{"compound": "tetragonal RuRh9Pt2", "space_group": "#123", "system": "99Ru Mössbauer spectrum", "method": "r2SCAN meta-GGA", "δIS (Ru, rel. to Ru metal) [mm/s]": -0.07, "Mössbauer quadrupole coupling of ruthenium [mm/s]": -0.06, "electric field gradient Vzz at Ru [×10²¹ V/m²]": -0.78, "EFG asymmetry parameter η at the Ru site": 0.00}
{"compound": "monoclinic Nb2NiSe4", "space_group": "#12", "method": "r2SCAN meta-GGA", "electronic density of states at the Fermi level N(EF) [per eV per atom]": 0.47}
{"compound": "Ba4Al3TiO4(PO4)4F4", "space_group": "P-1", "method": "HSE06 hybrid DFT", "calculated direct band gap [eV]": 0.70}
{"compound": "monoclinic CdZn2Se3", "space_group": "#9", "method": "r2SCAN+rVV10", "rigidity modulus [GPa]": 23.4, "modulus of elasticity [GPa]": 62.4, "Poisson's ratio": 0.33, "crystal density [g/cc]": 5.48, "K [GPa]": 62.7, "Ranganathan–Ostoja-Starzewski anisotropy index": 0.97}
{"compound": "colemanite (CaB3O4(OH)3·H2O)", "method": "r2SCAN meta-GGA", "calculated energy band gap [eV]": 6.39}
{"compound": "monoclinic LiCl3", "space_group": "#11", "method": "r2SCAN+rVV10", "valence band DOS mass [mₑ]": 6.9, "Nv at room temperature [cm⁻³]": 4.5e+20, "ΔE(VB1–VB2) [eV]": 0.13}
{"compound": "tetragonal ZrTaRu2", "space_group": "#123", "method": "r2SCAN meta-GGA", "site-resolved magnetic moment (Ru) [μ_B]": 0.23}
{"compound": "HfZrTiNi4As4", "space_group": "Pm", "method": "r2SCAN meta-GGA", "average atomic basin volume of hafnium from Bader analysis [Å^3]": 13.4, "average atomic basin volume of zirconium from Bader analysis [Å^3]": 13.6, "average atomic basin volume of titanium from Bader analysis [Å^3]": 10.5, "average atomic basin volume of nickel from Bader analysis [Å^3]": 12.9, "average atomic basin volume of arsenic from Bader analysis [Å^3]": 20.4}
{"compound": "tetragonal ZrMo4", "space_group": "#87", "method": "r2SCAN meta-GGA", "V/N [Å^3/atom]": 16.7}
{"compound": "monoclinic Ca3PtSi3", "space_group": "#12", "method": "r2SCAN meta-GGA", "avg. Bader charge (Ca) [e]": 1.36, "avg. Bader charge (Pt) [e]": -1.60, "avg. Bader charge (Si) [e]": -0.82}
{"compound": "orthorhombic Al2AmCmO6", "space_group": "#44", "method": "r2SCAN meta-GGA", "avg. Bader charge (Al) [e]": 2.60, "avg. Bader charge (Am) [e]": 2.08, "Bader partial charge averaged over Cm sites [e]": 2.11, "avg. Bader charge (O) [e]": -1.56}
{"compound": "tetragonal Zr2Ta2Ru", "space_group": "#139", "method": "r2SCAN meta-GGA", "real relative permittivity (n² − k²) at 633 nm": 0.42, "imaginary part of the relative permittivity at 633 nm": 24}
{"compound": "C11H23FeN2SSi2", "space_group": "P-1", "method": "r2SCAN+rVV10 shifted to the HSE06 gap", "direct absorption edge (α = 1 μm⁻¹) [eV]": 3.25, "calculated offset of the absorption onset above the band gap [eV]": 0.03, "direct absorption edge (α = 10 μm⁻¹) [eV]": 3.82, "direct absorption coefficient at 589 nm [per μm]": 0.00, "ideal solar cell efficiency for a 0.5 μm thick absorber with direct absorption only [%]": 2.0}
{"compound": "CsCo2Se2", "space_group": "I4/mmm", "method": "r2SCAN meta-GGA", "average atomic basin volume of cesium from Bader analysis [Å^3]": 33.3, "average atomic basin volume of cobalt from Bader analysis [Å^3]": 13.1, "average atomic basin volume of selenium from Bader analysis [Å^3]": 28.6}
{"compound": "orthorhombic Ti3Ru4Sn", "space_group": "#47", "method": "r2SCAN meta-GGA", "avg. Bader charge (Ti) [e]": 1.48, "avg. Bader charge (Ru) [e]": -1.23, "avg. Bader charge (Sn) [e]": 0.46}
{"compound": "KCdSb", "space_group": "P4/nmm", "system": "121Sb Mössbauer spectrum", "method": "r2SCAN+rVV10", "δIS (Sb, rel. to InSb) [mm/s]": 0.44, "Mössbauer quadrupole coupling of antimony [mm/s]": -0.53, "electric field gradient Vzz at Sb [×10²¹ V/m²]": 1.22, "EFG asymmetry parameter η at the Sb site": 0.00}